1. Al5RuLu3 (space group P-62m, hexagonal): r²SCAN density ρ 7.26 g/cm^3, cohesive energy per atom 4.71 eV atom⁻¹, N(E_F) 0.446 per eV per atom